formula & space group & system & method & total spin moment per cell [μ_B] & largest atomic spin magnetic moment [μ_B] \\
\hline
MgO2 & Pa-3 & Ti substituting for Mg, 1 in 16 & DFT-PBEsol & 2 & 0.621 \\